First-principles data

| compound | case | theory | remark | result |
|---|---|---|---|---|
| an isolated pair of neutral Sr and Xe atoms | lowest electronic state found, relative to the separate atoms | scalar-relativistic r²SCAN | not checked against measurements | pair interaction energy at an interatomic distance of 2.4 Å 3.273 eV; pair interaction energy at an interatomic distance of 2.6 Å 1.813 eV; pair interaction energy at an interatomic distance of 2.8 Å 1.036 eV; pair interaction energy at an interatomic distance of 3 Å 0.619 eV; pair interaction energy at an interatomic distance of 3.25 Å 0.347 eV; pair interaction energy at an interatomic distance of 3.5 Å 0.206 eV |
| pair of neutral F and S atoms in vacuum | pair energy minus the sum of the isolated-atom energies, lowest state found | scalar-relativistic CCSD(T) | not checked against measurements | pair interaction energy at an interatomic distance of 0.1 Å 10716.2 eV; pair interaction energy at an interatomic distance of 0.125 Å 7525.6 eV; pair interaction energy at an interatomic distance of 0.15 Å 5561.8 eV; pair interaction energy at an interatomic distance of 0.2 Å 3311.4 eV; pair interaction energy at an interatomic distance of 0.25 Å 2092.8 eV; pair interaction energy at an interatomic distance of 0.3 Å 1382.2 eV |
| an isolated pair of neutral Ag and Re atoms | lowest electronic state found, relative to the separate atoms | scalar-relativistic PBE0 | not checked against measurements | pair interaction energy at an interatomic distance of 0.4 Å 7884.6 eV; pair interaction energy at an interatomic distance of 0.45 Å 5445.9 eV; pair interaction energy at an interatomic distance of 0.5 Å 3859.2 eV; pair interaction energy at an interatomic distance of 0.6 Å 2091.3 eV; pair interaction energy at an interatomic distance of 0.7 Å 1197.5 eV; pair interaction energy at an interatomic distance of 0.8 Å 698.1 eV |
| pair of neutral P and Ba atoms in vacuum | pair energy minus the sum of the isolated-atom energies, lowest state found | scalar-relativistic ωB97M-V | not checked against measurements | pair interaction energy at an interatomic distance of 2 Å 1.012 eV; pair interaction energy at an interatomic distance of 2.2 Å -0.933 eV; pair interaction energy at an interatomic distance of 2.4 Å -1.692 eV |
| pair of neutral Ar and Sb atoms in vacuum | pair energy minus the sum of the isolated-atom energies, lowest state found | scalar-relativistic LDA | not checked against measurements | pair interaction energy at an interatomic distance of 0.6 Å 967.5 eV; pair interaction energy at an interatomic distance of 0.7 Å 575.1 eV; pair interaction energy at an interatomic distance of 0.8 Å 357.1 eV; pair interaction energy at an interatomic distance of 0.9 Å 233.2 eV; pair interaction energy at an interatomic distance of 1 Å 157.5 eV; pair interaction energy at an interatomic distance of 1.1 Å 108.3 eV |
| an isolated pair of neutral He and B atoms | lowest electronic state found, relative to the separate atoms | scalar-relativistic r²SCAN | not checked against measurements | pair interaction energy at an interatomic distance of 0.25 Å 216.6 eV; pair interaction energy at an interatomic distance of 0.3 Å 152.7 eV; pair interaction energy at an interatomic distance of 0.35 Å 109.4 eV; pair interaction energy at an interatomic distance of 0.4 Å 79.28 eV; pair interaction energy at an interatomic distance of 0.45 Å 57.91 eV; pair interaction energy at an interatomic distance of 0.5 Å 42.60 eV |
| an isolated pair of neutral Cs and Ta atoms | lowest electronic state found, relative to the separate atoms | scalar-relativistic MP2 | not checked against measurements; lacks spin-orbit coupling, which matters here; less sure, as one determinant describes the pair poorly | pair interaction energy at an interatomic distance of 2 Å 5.939 eV; pair interaction energy at an interatomic distance of 2.2 Å 2.462 eV |
| pair of neutral Cr and Cs atoms in vacuum | pair energy minus the sum of the isolated-atom energies, lowest state found | scalar-relativistic CCSD(T) | not checked against measurements | pair interaction energy at an interatomic distance of 1.8 Å 7.856 eV; pair interaction energy at an interatomic distance of 2 Å 3.641 eV |
| pair of neutral Ar and Ru atoms in vacuum | pair energy minus the sum of the isolated-atom energies, lowest state found | scalar-relativistic Hartree-Fock | not checked against measurements | pair interaction energy at an interatomic distance of 3.25 Å 0.153 eV |
| pair of neutral C and Ga atoms in vacuum | pair energy minus the sum of the isolated-atom energies, lowest state found | scalar-relativistic LDA | not checked against measurements | pair interaction energy at an interatomic distance of 0.4 Å 757.9 eV; pair interaction energy at an interatomic distance of 0.45 Å 539.0 eV; pair interaction energy at an interatomic distance of 0.5 Å 385.6 eV; pair interaction energy at an interatomic distance of 0.6 Å 207.5 eV; pair interaction energy at an interatomic distance of 0.7 Å 119.2 eV; pair interaction energy at an interatomic distance of 0.8 Å 71.76 eV |
| pair of neutral Mn and Co atoms in vacuum | pair energy minus the sum of the isolated-atom energies, lowest state found | scalar-relativistic LDA | not checked against measurements | pair interaction energy at an interatomic distance of 2 Å -2.960 eV |
| pair of neutral Zn and I atoms in vacuum | pair energy minus the sum of the isolated-atom energies, lowest state found | scalar-relativistic Hartree-Fock | not checked against measurements | pair interaction energy at an interatomic distance of 1.3 Å 46.26 eV; pair interaction energy at an interatomic distance of 1.4 Å 30.60 eV; pair interaction energy at an interatomic distance of 1.5 Å 20.18 eV; pair interaction energy at an interatomic distance of 1.6 Å 13.12 eV; pair interaction energy at an interatomic distance of 1.8 Å 4.962 eV; pair interaction energy at an interatomic distance of 2 Å 1.156 eV |